Computed values

According to optB88-vdW on rev-vdW-DF2 geometries, an ordered monolayer of the thiol C4H10S (R-SH → RS* + ½ H2, R = butyl) on bare Ru(0001) (5.29 molecules per nm², 1 per cell) (remark: this kind of calculation missed its lab check; such changes were mostly too negative; noisy by about 0.05 eV) has a change in work function on coating of -2.41 eV.